We ran CCSD(T)//ωB97X-D3(BJ) on the InCl2 + H channel of gas-phase InHCl2 dissociation (remark: not checked against measurements) and found that its bond dissociation energy at 0 K is 2.88 eV. We ran ωB97M-V//ωB97X-D3(BJ) on the gas-phase dissociation InCl3(py) → InCl2(py) + Cl (py: pyridine) (remark: not checked against measurements) and found that its bond dissociation energy at 0 K is 4.06 eV. We ran PBE0-D3(BJ)//ωB97X-D3(BJ) on the gas-phase dissociation YCp → Y + Cp (remark: not checked against measurements; a ground state's spin is unsure; an atom's spin-orbit lowering may be too small) and found that its bond dissociation energy at 0 K is 3.97 eV. We ran ωB97M-V//ωB97X-D3(BJ) on the gas-phase dissociation Ga(OiPr) → Ga + OiPr (remark: not checked against measurements) and found that its bond dissociation energy at 0 K is 4.10 eV. When the gas-phase dissociation W(CO)2(NH3) → W(CO)(NH3) + CO is calculated with PBE0-D3(BJ)//ωB97X-D3(BJ) (remark: not checked against measurements), the bond dissociation energy at 0 K is 2.59 eV. When the gas-phase dissociation In(tBu)3 → In(tBu)2 + tBu is calculated with r2SCAN-D4//ωB97X-D3(BJ) (remark: not checked against measurements), the bond dissociation energy at 0 K is 1.68 eV. When the gas-phase dissociation AlH(OMe)2 → Al(OMe)2 + H is calculated with B2GP-PLYP-D3(BJ)//ωB97X-D3(BJ) (remark: not checked against measurements), the bond dissociation energy at 0 K is 3.58 eV. We ran PBE0-D3(BJ)//ωB97X-D3(BJ) on the CrO + Br channel of gas-phase CrOBr dissociation (remark: not checked against measurements) and found that its bond dissociation energy at 0 K is 3.65 eV. We ran r2SCAN-D4//ωB97X-D3(BJ) on the VH2 + H channel of gas-phase VH3 dissociation (remark: not checked against measurements) and found that its bond dissociation energy at 0 K is 2.31 eV. When the reaction PH(NH2)(g) → PH(g) + NH2(g) is calculated with ωB97M-V//ωB97X-D3(BJ) (remark: not checked against measurements; a structure keeps a stray imaginary mode), the bond dissociation energy at 0 K is 3.39 eV. We ran ωB97M-V//ωB97X-D3(BJ) on the gas-phase dissociation Mo(NMe2)3 → Mo(NMe2)2 + NMe2 (remark: not checked against measurements) and found that its bond dissociation energy at 0 K is 3.14 eV. When the IrF + F channel of gas-phase IrF2 dissociation is calculated with PBE0-D3(BJ)//ωB97X-D3(BJ) (remark: not checked against measurements), the bond dissociation energy at 0 K is 4.87 eV.